r2SCAN+rVV10 gives wurtzite AlN alloyed with Sr and Hf at 12.5% and 12.5% of the cation sites, respectively (fully relaxed, single Al36Sr6Hf6N48 SQS, single domain) a clamped-ion piezoelectric constant e33 of -0.51 C/m², an internal-strain part of the piezoelectric constant e33 of 1.86 C/m² and a clamped-ion elastic constant C33 of 394 GPa.
r2SCAN+rVV10 predicts that calcium-doped wurtzite ZnS (8.33% of cation sites) (fully relaxed, single Zn44Ca4S48 SQS, single domain) has a clamped-ion piezoelectric constant e33 of -0.66 C/m², an internal-strain part of the piezoelectric constant e33 of 1.27 C/m² and a clamped-ion elastic constant C33 of 171 GPa.
r2SCAN+rVV10 gives Y,Ce-codoped polar orthorhombic (Pca2_1) HfO2 with Y on 6.25% and Ce on 3.12% of the cation sites and compensating vacancies on 1.56% of the O sites (zero external stress, one Hf29Y2CeO63 SQS supercell, one domain, index 1 for the long axis and 3 for the polar axis, pointing along P relative to fluorite) a clamped-ion piezoelectric constant e33 of 0.56 C/m², an internal-strain part of the piezoelectric constant e33 of -1.89 C/m² and a clamped-ion elastic constant C33 of 438 GPa.
r2SCAN+rVV10 predicts that wurtzite GaN alloyed with Li and Zr at 8.33% and 16.7% of the cation sites, respectively (fully relaxed, single Ga36Zr8Li4N48 SQS, single domain) has a clamped-ion piezoelectric constant e33 of -0.86 C/m², an internal-strain part of the piezoelectric constant e33 of 2.63 C/m² and a clamped-ion elastic constant C33 of 396 GPa.
r2SCAN+rVV10 predicts that wurtzite GaN with Sr on 4.17% of the cation sites and Ge on 4.17% of the cation sites (stress-free, one quasi-random Ga44Sr2Ge2N48 cell, single domain) has a clamped-ion piezoelectric constant e33 of -0.85 C/m², an internal-strain part of the piezoelectric constant e33 of 1.62 C/m² and a clamped-ion elastic constant C33 of 439 GPa.